crystal & symmetry & case & theory & remark & result \\
\hline
LaPdAgSn$_{2}$ & #129 & (100) slab, 4.6 Å film & HISS & - & density of states within about 0.2 eV of the Fermi level 0.567 states/eV per atom \\
NpOSe & #129 & (100) slab, 5.7 Å film & DFT-PBEsol & doubtful & density of states within about 0.2 eV of the Fermi level 2.235 states/eV per atom; spin polarisation near the Fermi level 100 % \\